First-principles data

1. oxygen vacancy near the a-Al2O3/a-InGa3Zn2O8 interface, z = 5.0 Å into a-InGa3Zn2O8 (z = 0 at interface 1), bonding neighbors: 2 Ga, 2 Zn: DFT-r2SCAN (remark: one site in one model; a metastable level in HSE06; the glass itself may hold the carrier; includes a wider rearrangement of the stack; the same calculation in HSE06 missed its lab check) transition level above valence band of amorphous InGa3Zn2O8 (+1/0) 1.18 eV
2. Ga-site Sn with added H close to the a-HfO2/a-InGa3Zn2O8 interface, 1.4 angstroms inside the InGa3Zn2O8 (amorphous) from interface 1: TASK (remark: one site in one model; one charge is only metastable; the glass itself may hold the carrier; the passivant doesn't stay bonded at the defect; includes a wider rearrangement of the stack; the same calculation in HSE06 missed its lab check) transition level above valence band of amorphous InGa3Zn2O8 (+2/0) 3.35 eV